Simulation summary

compound	symmetry	case	theory	remark	ionization energy [eV]	experiment
2H-SiC	-	(10-10) facet, H-terminated 13.3 Å slab	HSE06@PBE	-	5.54	-
alpha-LiAlO2	-	(11-20) facet, 8.5 Å thick	GGA-PBE	-	5.88	-
TaNbO5	P2_1/m	(010) facet, 5.7 Å thick	GGA-PBE	-	6.16	-
Bi3SbSeTe5	Pm	sheet, 1 layer thick	PBE+D3	doubtful	4.42	-
CdCl2-type CoCl2	R-3m	sheet, 4-layer slab	r²SCAN+rVV10	-	6.87	-
zincblende GaN	-	(110) facet, 6.4 Å thick	DFT-LDA	-	6.14	GaN (P63mc): ionisation energy = 7.5 eV (p-type; sum of electron affinity and band gap)
c-BP	-	(110) facet, 20.8 Å thick	AM05	-	5.37	-
EuZn2PAs	P3m1	(11-20) facet, 4.1 Å thick	GGA-PBEsol	-	3.40	-